[RPBE on rescaled r2SCAN geometries] cobalt aluminide (Pm-3m, no. 221), C at a vacancy trap on the Al sublattice, C next to 4 Co and 1 Al (remark: not checked against measurements; run without spin, though r2SCAN would give the crystal moments): binding energy of interstitial C to the vacancy (positive if they attract, without zero-point energy) = 2.08 eV, binding energy of interstitial C to the vacancy (positive if they attract, with zero-point energy from r2SCAN) = 2.11 eV
[RPBE on rescaled r2SCAN geometries] Ti (P63/mmc), C trapped at a vacancy, C next to 6 Ti (remark: not checked against measurements; a site further from the vacancy may bind it more): binding energy of interstitial C to the vacancy (positive if they attract, without zero-point energy) = -0.01 eV, binding energy of interstitial C to the vacancy (positive if they attract, with zero-point energy from r2SCAN) = -0.01 eV
[RPBE on rescaled r2SCAN geometries] copper dialuminide (I4/mcm, no. 140), C at a vacancy trap on the Al sublattice, C next to 4 Al (remark: not checked against measurements): binding energy of interstitial C to the vacancy (positive if they attract, without zero-point energy) = 0.26 eV, binding energy of interstitial C to the vacancy (positive if they attract, with zero-point energy from r2SCAN) = 0.26 eV
[r2SCAN+rVV10 on rescaled r2SCAN geometries] rhodium aluminide (Pm-3m, no. 221), C at a vacancy trap on the Rh sublattice, C next to 4 Al and 1 Rh (remark: not checked against measurements): binding energy of interstitial C to the vacancy (positive if they attract, without zero-point energy) = 1.36 eV, binding energy of interstitial C to the vacancy (positive if they attract, with zero-point energy from r2SCAN) = 1.38 eV
[RPBE on rescaled r2SCAN geometries] titanium trialuminide (I4/mmm, no. 139), C at a vacancy trap on the Al sublattice, the lowest of the inequivalent Al sites, C next to 2 Ti and 3 Al (remark: not checked against measurements): binding energy of interstitial C to the vacancy (positive if they attract, without zero-point energy) = 0.49 eV, binding energy of interstitial C to the vacancy (positive if they attract, with zero-point energy from r2SCAN) = 0.49 eV
[r2SCAN+rVV10 on rescaled r2SCAN geometries] TiSi (Pnma), C trapped at a vacancy of Ti, C next to 2 Si and 3 Ti (remark: not checked against measurements): binding energy of interstitial C to the vacancy (positive if they attract, without zero-point energy) = 0.50 eV, binding energy of interstitial C to the vacancy (positive if they attract, with zero-point energy from r2SCAN) = 0.50 eV
[PBEsol on rescaled r2SCAN geometries] trinickel silicide (Pm-3m, no. 221), C at a vacancy trap on the Si sublattice, C next to 4 Ni (remark: not checked against measurements): binding energy of interstitial C to the vacancy (positive if they attract, without zero-point energy) = 0.82 eV, binding energy of interstitial C to the vacancy (positive if they attract, with zero-point energy from r2SCAN) = 0.87 eV
[DFT (r2SCAN)] iridium (Fm-3m, no. 225), C at a vacancy trap site, C next to 5 Ir (remark: not checked against measurements): binding energy of interstitial C to the vacancy (positive if they attract, without zero-point energy) = 1.13 eV, binding energy of interstitial C to the vacancy (positive if they attract, with zero-point energy) = 1.13 eV